Simulation summary

[DFT (PBEsol)] LaTaN2Se (#99): bulk modulus B = 113 GPa
[r2SCAN meta-GGA] InSc (#123): ρ = 5.950 g/cm³, average nearest-neighbor distance ⟨d_NN⟩ = 3.131 angstrom, lattice parameter a = 3.222 angstrom, c-axis lattice parameter = 4.296 angstrom, avg. NN distance at the Sc site (12 neighbors) = 3.161 angstrom